Simulation summary

Crystal  Case  Theory  Remark  Result
SiCl on Ni(111)  0.85 nm² cell  r2SCAN+rVV10//rev-vdW-DF2  not checked against measurements; a forced packing, past saturation; lies above a mixture of thinner and denser layers in rev-vdW-DF2  mean formation energy per adsorbate (11.8 per nm², against SiH4(g), HCl(g) and H2(g)) -1.36 eV
gas-phase abstraction Rh(acac)3 + H → Rh(CH3C(O)CHC(CH2)O)(acac)2 + H2  acac: acetylacetonate  r2SCAN-D4//ωB97X-D3(BJ)  the same calculation in ωB97M-V missed its lab check on transition metals' reaction enthalpies  reaction enthalpy at 298 K -57.6 kJ/mol
amorphous form of InGaZnO₄  Ga atom (bonded to 4 O; 2.83 Å from the defect) at an O vacancy holding one H (charge +1; as H on metal; the missing O was bonded to 2 Ga and 1 Zn; nearest metals Ga at 1.8 Å, Zn at 2.0 Å, Ga at 2.8 Å, In at 2.9 Å and In at 3.4 Å)  r2SCAN  not checked against measurements; a learned potential made the glass; includes a lasting rearrangement of the glass; without the cell's charged background, about 0.2 eV higher per unit of positive charge; with the core hole its sign may differ  initial-state Ga 1s binding-energy shift (relative to its element's mean in the defect-free film) 0.38 eV; initial-state Ga 1s binding-energy shift (relative to the same atom without the defect) 0.21 eV
H₂PO₄⁻-assisted hydrolysis of the Si–N bond in Si(NHSiH₃)₃-NH₂ (a silicon nitride cluster model) in aqueous solution  3 further explicit waters, etchant at 1 mol/L, associative path  ωB97M-V/SMD//B3LYP-D4  this method missed its lab check; ωB97M-V's Si-N barriers are far below those from measured etch rates  gas-phase electronic part of the Gibbs energy barrier at 25 °C 3.7 kJ/mol; continuum solvation part of the Gibbs energy barrier at 25 °C 64.2 kJ/mol; zero-point part of the Gibbs energy barrier at 25 °C -11.4 kJ/mol; thermal enthalpy part of the Gibbs energy barrier at 25 °C -3.6 kJ/mol; entropic (-TΔS) part of the Gibbs energy barrier at 25 °C 6.5 kJ/mol